First-principles data

a free-standing (111) film of 5 cation layers cut from non-polar orthorhombic (Pbcn) ZrO2, indexed on a 5.0 × 5.6 × 5.2 Å cell, with 4 H2O taken up on each face per 48 Å² cell by r2SCAN on r2SCAN+rVV10 geometries (remark: the same calculation in r2SCAN+rVV10 missed its lab check; the Pbcn crystal isn't quite a minimum; the bare film is only metastable) → E_ads per H2O on the clean slab (negative if exothermic) -1.246 eV
freestanding (101)-oriented tetragonal Hf0.5Zr0.5O2 (P42/nmc) thin film with a thickness of 5 cation layers, 4 H2O adsorbed on each side of the slab per 45 Å² cell, Hf and Zr on alternating planes, indexed to a 3.6 × 3.6 × 5.2 Å bulk cell by one-shot HSE06 on r2SCAN+rVV10 orbitals and geometries (remark: the same calculation in r2SCAN+rVV10 missed its lab check; the bare film is only metastable; it may have no barrier to the lower form; only metastable) → E_ads per H2O on the clean slab (negative if exothermic) -0.955 eV
freestanding ZnO thin film with (0001) orientation and 6 cation layers derived from the wurtzite structure (P63mc), 2 each of Cl⁻ and H⁺ adsorbed on the positive and negative surfaces, respectively, per 2×2 cell of 36 Å² by LDA on r2SCAN+rVV10 geometries (remark: not checked against measurements; the bare film is only metastable) → E(products) − E(reactants) per pair of charges put on the faces when the bare slab takes up HCl -3.437 eV
unsupported 6-cation-layer (100) slab cleaved from ferroelectric o-HfO2 (Pca21), polar axis along c, 1 H2O adsorbed on each surface per 25 Å² cell by HSE06 on r2SCAN+rVV10 geometries (remark: the same calculation in r2SCAN+rVV10 missed its lab check; the bare film is only metastable) → E_ads per H2O on the clean slab (negative if exothermic) -1.746 eV